Computed values

r2SCAN predicts that Ba4 Br1 I3 K8 S1 Se11 Y4 (space group Pm) has a net magnetic moment of 0.00 μB/atom. r2SCAN+rVV10 predicts that KGeSb (space group P63mc) has a net magnetic moment of 0.00 μB/atom. r2SCAN+rVV10 gives In2 Pt3 Sb1 (space group C2/c) a net magnetic moment of 0.00 μB/atom. r2SCAN predicts that Al2 Tc1 (space group P6222) has a net magnetic moment of 0.00 μB/atom.